Formula & Space group & Method & Remark & Energy of mixing ΔE$_{mix}$ (reference states: MgGeAs$_2$ and MgGeSb$_2$, both in space group I$\bar{4}$2d) [meV per atom] \\
\hline
MgGeSbAs & No. 24 & LAK & doubtful: it includes the strain energy of another functional's geometry & 29.71 \\